DFT results

r2SCAN molecular dynamics gives one impact of a neutral 25 eV He atom on fluorinated m-HfO2(-111) slab with F coverage of 18.3 nm⁻² (incidence normal to the surface, impact site 0.1 Å from the uppermost Hf atom, passing 0.54 Å from F sitting 1.8 Å above the top and 0.10 Å from Hf sitting at the top, target at 0 K, depths relative to the host's topmost atom, positive down) (remark: one trajectory, not a mean) a potential energy gain after 89.2 fs of 4.26 eV.
r2SCAN molecular dynamics gives the recoil ejection of AlF from the surface of clean Al(100) surface after addition of 0.8 F/nm² (outward-normal kick to the whole AlF group incl. shared ligands, 8 Al-Al and 1 F-Al bonds to the surface, Al 1.16 Å below the highest atom, 1.27 nm² cell, 0 K, single trajectory at 3.124 eV recoil) a potential energy gain after 15.23 fs of 0.46 eV, a potential energy gain after 30.71 fs of 0.93 eV, a potential energy gain after 48.32 fs of 1.31 eV, a potential energy gain after 68.95 fs of 1.63 eV, a potential energy gain after 90.76 fs of 1.86 eV and a potential energy gain after 121.82 fs of 2.17 eV.
r2SCAN molecular dynamics gives one impact of a neutral 15 eV Ar atom on GaN(0001) with θ(Cl) = 3/4 ML, 1 ML being one per top Ga (0° incidence, aimed 0.1 Å from the midpoint of the widest opening between the uppermost atoms, line of flight 0.89 Å from a Ga atom lying 0.1 Å beneath the top and 0.96 Å from a N atom lying 0.7 Å beneath the top, T_slab = 0 K, depths below the topmost host atom (negative above)) (remark: one trajectory, not a mean) a potential energy gain after 53.5 fs of 8.12 eV, a potential energy gain after 59.1 fs of 8.30 eV, a potential energy gain after 101.2 fs of 8.06 eV, a potential energy gain after 143.3 fs of 7.87 eV, a potential energy gain after 162.9 fs of 6.81 eV and a potential energy gain after 202.2 fs of 5.10 eV.
r2SCAN molecular dynamics predicts that one impact of a neutral 25 eV Xe atom on bare (100)-oriented TiN surface (θ = 0°, aim point 0.1 Å from the topmost Ti, impact parameter 0.10 Å to an Ti at depth 0.2 Å and 0.10 Å to an N at depth 2.2 Å, T = 0 K, depth positive below the host's top atom, negative above) (remark: one trajectory, not a mean) has a potential energy gain after 277 fs of 5.32 eV.
r2SCAN molecular dynamics predicts that the recoil ejection of GeF from the surface of clean Ge(100)-p(2×2) buckled-dimer surface after addition of 3.1 F atoms per nm² (recoil: 5.666 eV to whole GeF, direction: outward normal, Ge-Ge bonds to surface: 3, depth of group's Ge below highest atom: 1.67 Å, cell: 1.28 nm², temperature: 0 K, one trajectory) has a potential energy gain after 15.83 fs of 0.76 eV, a potential energy gain after 33.5 fs of 2.21 eV, a potential energy gain after 53.11 fs of 2.94 eV, a potential energy gain after 76 fs of 3.32 eV, a potential energy gain after 105.42 fs of 3.72 eV and a potential energy gain after 134.84 fs of 4.03 eV.